Simulation summary

r2SCAN+rVV10 predicts that beta-GaSe in P63/mmc has a formation energy of a surface Se vacancy of 3.24 eV.
the study of adsorption in HSE06 (starting from r2SCAN's structures) gives the (100) face of CaPd$_4$P$_3$ in Pnma a HSE06 ΔE$_{ads}$(O) of -1.07 eV, an OH adsorption energy (HSE06) of -0.25 eV and a HSE06 adsorption energy of O relative to that of OH of -0.82 eV.
DFT-r2SCAN predicts that Y$_8$CrNi$_8$Bi$_7$ in F$\bar{4}$3m has a B$_0$ of 85 GPa.
r2SCANh predicts that InTi$_{15}$O$_{32}$ in P$\bar{4}$m2 (remark: the magnetic order is undecided) has a net magnetic moment μ of 0.02 μB/atom.
HSE06 with spin-orbit coupling where it matters, over all directions predicts that Lu6In5SbO18 in Cm (carriers: both) has an average electron effective mass of 0.88 m_e.
DFT-r2SCAN gives the (11$\bar{1}$) face of Ba$_4$CaMgSi$_8$B$_4$O$_{28}$ in Cm a γ$_{surf}$ of 1.18 J/m².
r2SCAN for the defects, against the other code's G0W0 band edges predicts that La$_2$TiO$_5$ in Pnma has a p-type doping limit above the G0W0 VBM of 2.01 eV and an n-type dopability limit E$_C$ − E$_F$ (E$_C$ from one-shot GW) of 0.49 eV.
DFT-r2SCAN gives V6NiRh in Pm-3 a G-modulus of 105 GPa and an elastic modulus of 273 GPa.
DFT-r2SCAN gives the (10-12) surface of delta-AuSn in P63/mmc a γ$_{surf}$ of 0.66 J/m².
DFT-r2SCAN gives Cu$_2$HgSiSe$_2$S$_2$ in C2 a theoretical density of 5.78 g/cm3, an energy relative to the most stable decomposition products of 21 meV/atom and a cohesion energy of 3.40 eV per atom.
DFT-r2SCAN predicts that Ti3MoGa2 in P-3m1 has a G-modulus of 79 GPa and an elastic modulus of 202 GPa.
r2SCAN+rVV10 gives MgBi$_2$ in C2/m a calculated VBM–CBM gap of 0.00 eV.
DFT-r2SCAN gives the (01$\bar{1}$2) face of Pt$_2$ZnIn$_2$ in P$\bar{3}$m1 a vacuum work function of 4.64 eV.
an optimally tuned hybrid with spin-orbit coupling predicts that magnesium dimolybdate in P2$_1$/c has a calculated VBM–CBM gap of 6.52 eV.
r2SCAN+rVV10 predicts that BaGe$_2$P$_2$ in P4$_2$mc has a specific surface energy of the easiest face in its most favourable termination of 0.83 J/m².
band alignment in G0W0 (on r2SCAN's bands) gives the (010) surface of InAsS3 in Cmc21 a G0W0 ionization potential of 6.56 eV and an EA (G0W0, most stable surface) of 5.02 eV.